Computed values

gaseous SnCl3Br, name: bromotrichlorotin / ωB97M-V without VV10//ωB97X-D3(BJ) (remark: not checked against measurements) / static electronic polarizability (α_xx + α_yy + α_zz)/3: 15.0 Å³
amorphous In-Ga-Zn oxide (In:Ga:Zn = 5:1:3), O atom (bonded to 2 In and 2 Zn; 3.28 Å from the defect) at interstitial H (charge -1; as a hydroxyl; nearest metals Zn at 2.5 Å, Zn at 2.6 Å, Zn at 2.6 Å, In at 2.9 Å and In at 2.9 Å) / HSE06 on r2SCAN geometries (remark: such values missed their lab check; a learned potential made the glass; metals trap two of the electrons, and in HSE06 such forms are almost never as stable as charge +1; includes a lasting rearrangement of the glass; the sign means little, as η is near 1) / C_Q(¹⁷O): -1.99 MHz
amorphous Na2Si2O5 with one added Al atom, +3 charge state, average over supercells / r2SCAN+rVV10 on r2SCAN geometries (remark: not checked against measurements; a learned potential made the glass; a lower path may be missing) / overall barrier to travel 10 Å from the most stable position: 3.79 eV
EtCp* → cyclo[C(CH2CH2)CHCHCHCH]* + H* on Mo(110) / rev-vdW-DF2 / C–H distance in the transition state, breaking bond: 1.56 Å / magnitude of the TS imaginary frequency with the slab atoms held fixed: 1029 cm⁻¹ / net atomic Bader charges summed over the adsorbate in the transition state: -1.25 e / E_ZPE(TS) − E_ZPE(IS): -0.19 eV
clean (110) surface of tungsten, reaction Hf(NMe2)4 → C8H23HfN4* + H* (by C-H scission; Hf(NMe2)4 = tetrakis(dimethylamido)hafnium) at a full inhibitor layer of ethanol (bound by EtOH → C2H5O* + ½ H2; 6.7 per nm²), less one molecule per cell,, surface cell area 1.48 nm² / r2SCAN+rVV10 (remark: the reference layer relaxed to a lower form) / d(C–H) of the reacting pair at the TS: 1.89 Å / d(H–W) of the reacting pair at the TS: 1.87 Å / d(C–W) of the reacting pair at the TS: 3.02 Å
N on O's site in amorphous In-Ga-Zn oxide (In:Ga:Zn = 1:4:1), at an O site originally bonded to Ga at 1.83 Å, Ga at 1.92 Å, Ga at 2.15 Å / r2SCAN meta-GGA (remark: a learned potential made the glass; not checked against measurements, and a related check on crystals missed; a single hole may be bound too weakly; one site in one model; includes a lasting rearrangement of the glass) / effective two-electron correlation energy (U_eff): -0.16 eV
gaseous Zr(NMe2)4, name: tetrakis(dimethylamido)zirconium (TDMAZ) / PBE0-D3(BJ)//ωB97X-D3(BJ) (remark: not checked against measurements; the ion is at best metastable) / EA_adiab: -0.37 eV / VDE (anion): 0.25 eV
amorphous TiO2 with 4.1×10¹⁴ OH/cm², reaction MoCl5 → MoCl4* + Cl* at a full inhibitor layer of acetylacetone (enol) (bound by Hacac + OH* → C5H7O2* + H2O; 2.0 per nm²), 1.46 nm² supercell, gas pressure 10 Pa / transition-state theory on rev-vdW-DF2//r2SCAN+rVV10 (remark: not checked against measurements; from a constrained structure, not a true saddle; one patch of a glass that a learned potential made; the top may be a constrained point on the way into the layer; with estimated vibrations) / log10 of the forward rate constant from the adsorbed state (s⁻¹) at 400 °C: 11.5
Gd in place of Hf at the 180° domain wall on (010) in polar orthorhombic (Pca21) HfO2, with the tetragonal pattern kept and the polar layers in register, charge -1, defect at (0, 0, 0) of the non-polar parent's cell, one defect per 53 Å² of wall, wall moving with oxygen staying in its cation tetrahedron / LDA on r2SCAN+rVV10 geometries (remark: not checked against measurements; no true barrier, as the top lies below an end in this method; uncorrected for its images' field, which can attract the wall) / barrier to the wall stepping through the defect in the more favourable direction: -0.007 eV / barrier to the wall stepping through the defect in the less favourable direction: 0.273 eV
bixbyite In2O3 (Ia-3), Ge on In's site, charge +1, on the In site with 6 O at 2.18 Å / r2SCAN meta-GGA / 6-atom average of the O net atomic charge (Bader) at 2.0 Å from the defect center: -1.29 e / 6-atom average of the In net atomic charge (Bader) at 3.3 Å from the defect center: 1.93 e / 3-atom average of the In net atomic charge (Bader) at 3.8 Å from the defect center: 1.94 e / 2-atom average of the O net atomic charge (Bader) at 4.1 Å from the defect center: -1.28 e
amorphous InGaZnO4 (cooled at 270 K/ps), O atom (bonded to 2 In and 1 Ga; 2.74 Å from the defect) at an O vacancy holding one H (charge -1; as H on metal; the missing O was bonded to 2 In and 1 Ga; nearest metals In at 1.8 Å, Ga at 2.1 Å, In at 2.4 Å, In at 3.5 Å and Ga at 3.5 Å) / LAK on r2SCAN geometries (remark: such values missed their lab check; a learned potential made the glass; it may ionize in a larger cell; metals trap two of the electrons, and in HSE06 such forms are almost never as stable as charge +1) / C_Q(¹⁷O): 2.95 MHz
second intermediate in the aqueous cleavage of the Si-N bond of SiH2(NH2)-NHSiH3 (a cluster model of hydrogen-rich nitride or polysilazane) by HF with H3O⁺, 3 further explicit waters, etchant at 1 mol/L, its parts already together, associative path; at this point: adduct / B3LYP-D4/C-PCM / d(Si–N) for the bond to the leaving group: 2.029 Å / silicon–oxygen distance in the new bond: 1.663 Å / angle between the newly formed bond and the leaving-group bond: 87 deg
gaseous Ti(OtBu)2, name: bis(tert-butoxo)titanium / B2GP-PLYP-D3(BJ)//ωB97X-D3(BJ) (remark: not checked against measurements; spin-contaminated) / vertical electron affinity: 0.37 eV / EA_adiab: 0.47 eV / VDE (anion): 0.49 eV
wurtzite AlN alloyed with Li and Hf at 2.08% and 4.17% of the cation sites, respectively, σ = 0, monodomain, single SQS configuration, Al45Hf2LiN48 / r2SCAN meta-GGA (remark: not checked against measurements) / C11: 380 GPa / C12: 136 GPa / C13: 110 GPa / C33: 340 GPa / C44: 116 GPa
CH2C(C)C(C)CO on Ru(0001) / rev-vdW-DF2 (remark: this method missed its lab check) / E_f [CH4(g)/H2O(g)/H2(g) reference]: 6.98 eV
wurtzite GaN alloyed with B at 16.7% of the cation sites, (0001) film, +3% epitaxial strain, one Ga40B8N48 SQS supercell / r2SCAN+rVV10 / crystal density: 5.727 g/cm3 / effective polar phonon frequency normal to the c axis: 528 cm⁻¹ / effective polar phonon frequency for E ∥ c: 547 cm⁻¹
third transition state in the aqueous cleavage of the Si-N bond of Si(NH2)2-NH in the ring Si(NH2)2NH(SiH2NH)2 (a cluster model of silicon nitride) by HF, 3 further explicit waters, etchant at 1 mol/L, associative path; at this point: H transfer / B3LYP-D4/C-PCM / d(Si–N) for the bond to the leaving group: 1.739 Å / imaginary-mode frequency ν_i (magnitude): 789 cm⁻¹
slab model of the monoclinic HfO2 (011) surface (P21/c, free-standing, 8 cation layers), before adsorption / r2SCAN+rVV10 (remark: not checked against measurements) / surface stress σ_s parallel to the 5.09 Å side of the cell (+ tensile, − compressive): -1.69 N/m / surface stress perpendicular to the 5.09 Å cell edge (tensile positive): 2.08 N/m / magnitude of the shear component of the surface stress along the 5.09 Å axis: 0.31 N/m
F + F system (two neutral atoms in free space), ΔE = E_pair − ΣE_atom, lowest electronic state identified / scalar-relativistic CCSD(T) (remark: not checked against measurements; less sure, as one determinant describes the pair poorly) / pair interaction energy at an interatomic distance of 0.45 Å: 295.9 eV
amorphous Si4O5N2 with one added Ga atom, charge state +1, E_F at midgap, averaged over the lowest-energy site of each cell / HSE06 on r2SCAN geometries (remark: not checked against measurements; a learned potential made the glass) / solution energy referenced to the isolated Ga atom: -1.86 eV
dissociative electron attachment to gas-phase AsHF yielding H⁻ and AsF / ωB97M-V//ωB97X-D3(BJ) (remark: not checked against measurements) / thermochemical threshold E_th(0 K): 2.02 eV
reaction Ti(C6H6)2* → Ti(C6H6)* + C6H6* on Al-terminated γ-TiAl(110) / harmonic transition-state theory on rev-vdW-DF2 (remark: this method missed its lab check on barriers; the saddle is mainly another motion than the bond's breaking) / log10(k_f/s⁻¹) at 200 °C: 0.8 / log10(k_f/s⁻¹) at 300 °C: 2.9 / log10(k_f/s⁻¹) at 400 °C: 4.3 / log10 of the reverse rate coefficient in s⁻¹ per surface site at 300 °C, for unit coverages of the reacting species: -10.7 / log10 of the reaction probability per gas-surface collision at 300 °C: -7.9
H-terminated Si(111) (one H per surface Si atom), etch step (*Si)GeCl3 + H2O(g) → *SiH + GeCl3(OH)(g) (H2O breaking the last Ge-Si back bond), cell area 1.15 nm² / RPBE//r2SCAN+rVV10 (remark: r2SCAN+rVV10 missed its lab check on barriers) / forward barrier from the adsorbed state: 2.26 eV / ΔE‡ measured from the separated reactants: 2.28 eV / reverse activation energy relative to the adsorbed products: 2.12 eV
YF3 surface with (010) orientation, reaction Y* + F* + Hhfac(g) → Y(hfac)* + HF(g) at a top Y atom (originally bonded to 8 F), 1.66 nm² supercell / HSE06-D3(BJ)//r2SCAN+rVV10 (remark: not checked against measurements) / ligand uptake energy (negative = exothermic): -0.22 eV